DFT results

We ran DFT-r2SCAN on Al4Ni3Pt in Im-3m and found that its lattice constant a is 5.851 Å, its density is 7.945 g/cm³ and its mean distance to the nearest neighbour is 2.533 Å. We ran DFT-PBEsol on Cr3N2 in R-3m (fixed Mo3N2 cell) and found that its theoretical band gap is 0.00 eV.